We ran PBEsol on a (100)-oriented surface of gallium orthoniobate (GaNbO4) (C2/m) (17.9 Å film) and found that its electron affinity χ is 4.37 eV.
We ran PBE on a (11-20)-oriented surface of InAl2P2As (P3m1) (4.0 Å film) and found that its electron affinity χ is 3.82 eV.
When a (010)-oriented surface of TaVO5 (P2_1/m) (5.6 Å film) is calculated with HSE06, the electron affinity χ is 4.47 eV.
When a (100)-oriented surface of Ga3AsSb2 (I-4m2) (8.4 Å film) is calculated with HSE06, the electron affinity χ is 3.80 eV.
When a sheet of Zr2Se3S (Cm) (1 layer) is calculated with HSE06 (remark: doubtful), the electron affinity χ is 5.07 eV.
We ran PBE on the (11-20) surface of Sr2NF (R-3m) (5.7 Å film) and found that its electron affinity χ is 2.39 eV.
When a (010)-oriented surface of orthorhombic calcium dichloride (Pnnm) (12.8 Å film) is calculated with HSE06@PBE, the electron affinity χ is 2.09 eV.
We ran LDA on a (110) thin film of YScN2 (about 10 Å thick ({100} on the underlying cubic axes), with Al for the outermost Y) and found that its electron affinity χ is 4.64 eV.